DFT results

Formula & Symmetry & Theory & Result \\
\hline
BaAu₄Ga & #12 & DFT-r2SCAN & CIE 1976 lightness 85; CIE 1976 a* coordinate -2; b* 7; CIELAB chroma C* 7 \\
NaMgRhF₆ & #163 & r2SCAN+SOC & valence-band spin splitting 0.00 meV; coefficient α of the SOC-induced valence-band spin splitting 0.00 eV Å; conduction-band spin splitting Δc 0.00 meV; spin-splitting strength α in the conduction band 0.00 eV Å \\